Simulation summary

[r²SCAN] Y4PtAl3 [Pmm2], Ir incorporated on the Pt sublattice (IrPt), on 1 of 4 sublattice sites: electronic density of states near the Fermi level (within about 0.4 eV) = 0.774 states/eV per atom
[r²SCAN+D3(BJ)] Pt5Se8Te2 [P-1], Cl incorporated on the Se sublattice (ClSe) (site 1 of 4), on 1 of 16 sublattice sites: a = 3.797 Å, cell length b = 8.420 Å, lattice constant c = 11.17 Å, ⟨dNN⟩ (dopant site, 3-fold coordination) = 2.619 Å, relative variation of the volume per atom = 0.574 %
[MGGAC] ZrTiAu6 [C2/m], Hf incorporated on the Zr sublattice (HfZr), on 1 of 4 sublattice sites: electronic density of states near the Fermi level (within about 0.4 eV) = 0.606 states/eV per atom
[GW (G0W0 from PBEsol)] HfPt2S6 [R-3], atomically thin sheet, 1 monolayer: calculated smallest direct gap = 2.843 eV
[GGA-PBEsol] Ru2CoAl3 [P4/nmm]: elastic stiffness constant C33 = 341.2 GPa, elastic stiffness constant C44 = 132.4 GPa, ν (Hill average) = 0.267, vL (polycrystal) = 6.953 km s⁻¹, aggregate shear-wave velocity VS = 3.918 km s⁻¹, Debye temperature ΘD from the average sound velocity = 557.7 K
[PET-OMat-S (machine-learned potential)] CaPb4S5 [Immm]: lowest optical-branch frequency at the BZ center (negative for an imaginary mode) = 38.77 cm⁻¹
[HSE] CoNiCuSi [F-43m], Au substituting for Co, 1 in 8: electronic density of states near the Fermi level (within about 0.4 eV) = 0.283 states/eV per atom, spin polarisation of the electronic states near the Fermi level = -10.98 %, maximum site-projected spin moment = 1.787 μB
[MS2] Sn2Ge5Si [Pm], neutral Sn vacancy (next to 2 Ge and 2 Si), 32-atom cell, from the pure elements (remark: doubtful: it includes the strain energy of another functional's geometry): energy of formation = 3.39 eV
[r²SCAN] NaTl2CrCl6 [P-3m1], (11-20)-oriented surface, d_slab = 6.9 Å: surface formation energy = 0.12 J m-2
[r²SCAN+D3(BJ)-ATM] Ag3CuIn3 [P6_3/mmc]: mean atomic volume = 19.4 Å^3/atom
[r²SCAN+SOC] nine-layer rhombohedral barium ruthenate, Pt incorporated on the Ru sublattice (PtRu) (site 1 of 2), on 1 of 6 sublattice sites: electronic density of states near the Fermi level (within about 0.4 eV) = 0.553 states/eV per atom
[HSE] CsClF2 [C2/m], neutral F vacancy, 32-atom cell (remark: doubtful): calculated largest spacing between adjacent energy levels near the Fermi level = 3.341 eV
[rev-vdW-DF2] SnPS3 [R-3], sheet, 1 layer: electron affinity = 4.27 eV
[r²SCAN] ZrNi2Al5 [I4/mmm], W incorporated on the Zr sublattice (WZr), on 1 of 5 sublattice sites: electronic density of states near the Fermi level (within about 0.4 eV) = 0.276 states/eV per atom
[GGA-PBEsol] Ca2Mg3La [P4/mmm], neutral antisite Mg on the La sublattice (MgLa), pure-element reservoirs, 72-atom supercell: energy of formation = 0.22 eV
[r²SCAN+D3(BJ)] Bi2Se2Te [R3m], sheet, 2 layers: electron effective mass m* = 0.12 m₀